compound & space group & case & functional & remark & formation energy [eV atom⁻¹] \\
\hline
intermetallic V₄Ni₃ & P6/mmm & - & BEEF-vdW & - & -0.1 \\
intermetallic Y₂Au₂ZnHg₂ & P1̄ & ordered P1̄ structure with 75% unlike-atom pairs & PET-MAD-S 1.6 (machine-learned potential) & - & -0.6 \\
HfZrSiO₆ & I4mm & - & r2SCAN+rVV10 & doubtful: it includes the strain energy of another functional's geometry & -3.0 \\
Mg₂Sn₄Se₅Te & P3m1 & - & PET-OMAD-S (machine-learned potential) & - & -0.6 \\
intermetallic Hf₃Pd₂Pb₃ & P6̄2m & - & HSE & - & -0.4 \\
titanium chromium nitride Ti₂CrN₃ & I4/mmm & - & LDA & - & -1.7 \\
NdRh6Ge4 & P-6m2 & - & TPSS & doubtful: it includes the strain energy of another functional's geometry & -0.8 \\
Zn₂ScPN₄ & I4̄ & - & optB88-vdW & - & -1.1 \\
intermetallic ZrNiBi & Cmcm & - & vdW-DF-cx & doubtful: it includes the strain energy of another functional's geometry & -0.4 \\
Zn3Hg2S4Te & Imm2 & - & PET-OMat-S (machine-learned potential) & - & -0.5 \\
intermetallic Fe₂MnPd & Fm3̄m & - & revTPSS & doubtful: it includes the strain energy of another functional's geometry & 0.2 \\
titanium cobalt silicide Ti₅CoSi₂ & P4̄m2 & - & PET-OMat-S (machine-learned potential) & - & -0.5 \\
lead zinc telluride Pb₂ZnTe₃ & Immm & - & AM05 & doubtful: it includes the strain energy of another functional's geometry & -0.2 \\
Ag₂CuSiTe₄ & I4̄2m & - & BLYP & doubtful: it includes the strain energy of another functional's geometry & 0.0 \\
W₂Mo₂SeTe₇ & P3m1 & - & r2SCAN+rVV10 & - & -0.2 \\
intermetallic V₂Ru & P3̄m1 & - & r2SCAN+rVV10 & - & -0.4 \\
Co6PtGe4 & P3m1 & - & SevenNet-0 (machine-learned potential) & - & -0.1 \\
ZrSn3SSe7 & Cm & - & MACE-MPA-0 (machine-learned potential) & doubtful: it includes the strain energy of another functional's geometry & -0.6 \\
tin silicide Sn₃Si₂ & Imma & - & GGA-PBEsol & - & 0.1 \\
intermetallic HfMnAuRh & F4̄3m & - & GGA-PBEsol & - & -0.3 \\
MgCd₄S₃Se₂ & R3m & - & GGA-PBEsol & - & -0.7 \\
Ge₄SiC & P3m1 & - & GAM & - & 0.6 \\
intermetallic Ca₄CdPb₂ & R3̄m & - & PBEsol+D3(BJ) & - & -0.5 \\
intermetallic MnFe₃Co₃ & Fmm2 & - & MS-B86bl & doubtful: it includes the strain energy of another functional's geometry & 0.0 \\